Calculated properties

Formula; Space group; Case; Theory; Remark; Heat of formation [eV per atom]; experimental value
Sr2ZrHfO6; P4/mmm; -; RPBE; doubtful: it includes the strain energy of another functional's geometry; -3.1; -
HfSSe; -; isolated sheet; PBE; -; -1.5; -
In4N3F3; C2; -; PBE; doubtful: it includes the strain energy of another functional's geometry; -0.8; -
Be4SeTe3; P-4m2; -; rVV10; doubtful: it includes the strain energy of another functional's geometry; -0.4; -
rhombohedral BiAlO3; R3c; -; MACE-MPA-0 (machine-learned potential); -; -2.2; -
MgZnO2; R3m; -; r2SCAN+rVV10; doubtful: it includes the strain energy of another functional's geometry; -2.3; -
WTeO6; P4mm; -; r2SCAN; doubtful: it includes the strain energy of another functional's geometry; -1.6; -
SiO2; I41/amd; -; PBEsol; -; -2.7; SiO2 (phase not stated): formation enthalpy = -910.7 kJ/mol (298 K)